Crystal & Symmetry & Theory & Energy of formation [eV/atom] \\
\hline
aluminum indium arsenide Al5InAs6 & Cm & PBEsol & -0.39 \\